Compound  Symmetry  System  Theory  Remark  Result
Ba2IrO3  Immm  (001) slab, 13.3 Å slab  HSE06  -  density of states within about 0.2 eV of the Fermi level 0.234 states/eV per atom
Cu2O5Sr3  Immm  -  PBEsol  -  density of states within about 0.4 eV of the Fermi level 0.193 states/eV per atom
Co7Fe4Pt3  P4mm  Ag substituting for Fe (site 1 of 4), 25% Ag doping  HSE12s  doubtful: the cell isn't fully relaxed  density of states within about 0.4 eV of the Fermi level 0.276 states/eV per atom; spin polarisation near the Fermi level -24.02 %; net spin moment of the cell 25.95 μB; largest spin moment on one atom 3.552 μB
Cd5ZnSTe5  P3m1  neutral S-on-Te antisite (site 2 of 5), 36-atom cell  r2SCAN+D4  -  computed widest gap near the Fermi level 0.630 eV; computed gap between filled and empty levels 0.630 eV
Ga4O8V  C2/m  Sn substituting for Ga (4-fold site), substituted fraction x = 1/8  r2SCAN-L  doubtful: it includes the strain energy of another functional's geometry  substitution energy 2.4 eV
Ge2Si4TaTi2  C2  -  OFR2  -  computed band gap 0.0 eV
BiCa2InN  P4/mmm  neutral Ca-on-In antisite, 30-site supercell, all Δμ = 0 relative to the elemental phases  MACE-MPA-0 (machine-learned potential)  -  formation energy -2.0 eV
Al2GaInP2Sb2  Cm  (010) slab, 10.4 Å slab  r²SCAN  -  surface energy 0.5 J/m²
AuIrV6  Pm-3  -  optB88-vdW  -  density of states within about 0.4 eV of the Fermi level 1.116 states/eV per atom
Ti6C3O2  C2/m  (110) surface, 8.7 Å film  TM  -  density of states within about 0.2 eV of the Fermi level 0.572 states/eV per atom
InGa7P2As6  Cm  Sb substituting for As (site 3 of 6), 1 in 12  PBEsol  -  computed widest gap near the Fermi level 0.276 eV; computed gap between filled and empty levels 0.276 eV
lithium chloride  P4_2/mnm  (100) slab, 13.1 Å slab  HSE06  -  electron affinity 1.4 eV
Al8Mo2TaTi  Imm2  neutral Al vacancy (next to 8 Al, 2 Mo, 1 Ta and 1 Ti), 36-site supercell, all Δμ = 0 relative to the elemental phases  MACE-MPA-0 (machine-learned potential)  -  formation energy 1.3 eV
Co3ScTi2  P4/mmm  neutral Sc vacancy, 24-site supercell, all Δμ = 0 relative to the elemental phases  r²SCAN  doubtful  formation energy 3.6 eV
Hf3IrRu2  P4/mmm  neutral Ru vacancy, supercell of 24 atoms  HSEsol  -  density of states within about 0.4 eV of the Fermi level 0.289 states/eV per atom
C6HfN2V4Zr3  Pm  -  PET-OMAD-S (machine-learned potential)  -  shear modulus (Hill average) 173.2 GPa; Young's modulus (Hill average) 424.4 GPa; highest zone-centre vibration of the computed cell 677.6 cm⁻¹; energy of mixing from Hf2V2C3N and Zr2V2C3N in the R-3m structure -0.495 meV/atom; Poisson's ratio (Hill average) 0.225; longitudinal speed of sound in a polycrystal 8.041 km/s
AlAsGaSb  Pmc2_1  -  r²SCAN  -  volume 26 Å³ per atom
Cd2MgSe5Zn2  R3m  (11-20) slab, 6.2 Å slab  optPBE-vdW  doubtful: it includes the strain energy of another functional's geometry  surface energy 0.5 J/m²
Ba2Ga4Pt5  Fmmm  Zn substituting for Ga, substituted fraction x = 1/12  r²SCAN  -  density of states within about 0.4 eV of the Fermi level 0.360 states/eV per atom
Ag5Cu2  C2/m  (100) surface, 9.5 Å film  PBEsol  -  surface energy 1.3 J/m²
AlCoCu2  R3m  (11-20) slab, 5.2 Å slab  PBEsol  -  computed band gap 0.0 eV
Cl8KNaTl2  I-4  -  r²SCAN  -  mean electron effective mass 0.59 electron masses
VFePtPd  I-4m2  (100) surface, 3.8 Å film  HSE06  -  computed band gap 0.0 eV
B2CaNbO6  R-3  neutral Nb vacancy, 40-site supercell, all Δμ = 0 relative to the elemental phases  r2SCAN-L  doubtful: it includes the strain energy of another functional's geometry  formation energy 5.1 eV